Computed values

| formula | case | method | remark | result |
|---|---|---|---|---|
| clean monoclinic HfO$_{2}$(001) surface | Si atom (bonded to H and 3 C, and to Hf of the surface) of intact adsorbed SiHMe3, θ = 0.95 nm⁻² | PBEsol ΔSCF on r²SCAN+rVV10 geometries | not checked against measurements; the surface is metastable, as it has a lower form; at best metastable, as a reacted form is lower | core-level Si 2p3/2 binding-energy shift (relative to Si bonded to H and 3 C in gaseous SiHMe3) 0.31 eV |
| AlN(10-10) surface with every topmost Al capped by one OH and every topmost N by one H | Si atom (in Cl5Si2; bonded to 3 Cl and Si) of the adsorbed product of the step O-H* + Si2Cl6 → O-Si(SiCl3)Cl2* + HCl (SiCl3 = trichlorosilyl), θ = 1.08 nm⁻² | r²SCAN ΔSCF on r²SCAN+rVV10 geometries | not checked against measurements; the surface is metastable, as it has a lower form; the product may have lower forms | Si 2p3/2 core-level shift (CLS) from the line of Si with bonds to 3 Cl and to Si in gas-phase Si$_{2}$Cl$_{6}$ -1.41 eV; ΔBE_initial-state(Si 2p3/2) vs. Si bonded to 3 Cl and Si in Si$_{2}$Cl$_{6}$(g) -0.54 eV; relaxation contribution to the Si 2p3/2 chemical shift, referenced to silicon bonded to 3 Cl and one Si in the free Si$_{2}$Cl$_{6}$ molecule -0.87 eV |